Computed values

Crystal	Space group	Functional	abs. cross section per particle volume (small sphere in water, 400–700 nm) [μm²/μm³]	abs. cross section per particle volume (small sphere in water, 700–1350 nm) [μm²/μm³]
TaV2Mo3	P4/mmm, #123	DFT (r2SCAN)	11	4.2